Calculated properties

compound & symmetry & case & theory & remark & ΔE_f [eV atom⁻¹] \\
\hline
GeSc2Se2S2 & Imm2 & - & LDA & doubtful: it includes the strain energy of another functional's geometry & -1.3 \\
In3PAsSb & P3m1, #156 & - & MACE-MPA-0 (machine-learned potential) & - & -0.2 \\
Bi4Sb2Te9 & Cm, #8 & sheet, number of layers: 1 & PBE+D3(BJ) & - & -0.1 \\
Al6Ga3InSc2P12 & P1, #1 & - & LDA & - & -0.5 \\
CSi3 & P3m1, #156 & - & r2SCAN & - & 0.3 \\
Ti4CN & I-4m2, #119 & - & RPBE & doubtful: it includes the strain energy of another functional's geometry & -0.9 \\
NbLa3O7 & Cmcm, #63 & - & rSCAN & doubtful: it includes the strain energy of another functional's geometry & -3.7 \\
GeSiO4 & Cmmm & - & MACE-MPA-0+D3(BJ) (machine-learned potential) & - & -2.4 \\
Ta2ZrC3 & Immm, #71 & - & PET-OMAD-S (machine-learned potential) & - & -0.8 \\
Zr2N2ClBr & R3m & - & SevenNet-l3i5+D3(BJ) (machine-learned potential) & - & -1.8 \\
Pb2SnSiGe4 & Amm2, #38 & - & LDA & - & 0.2 \\
In4As2PSb & P-42m, #111 & - & r2SCAN & - & -0.3 \\
NaLiAg6I8 & F-43m & - & PBE+D3 & doubtful: it includes the strain energy of another functional's geometry & -0.6 \\
Mn7VN2 & P4/mmm, #123 & - & r2SCAN & doubtful: it includes the strain energy of another functional's geometry & 0.0 \\
vacancy-ordered double perovskite PtCs2Br6 & Fm-3m, #225 & - & r²SCAN+D3(BJ)-ATM & - & -1.4 \\
TiNb2Al8 & C2/m & - & r²SCAN+rVV10 & doubtful: it includes the strain energy of another functional's geometry & -0.4 \\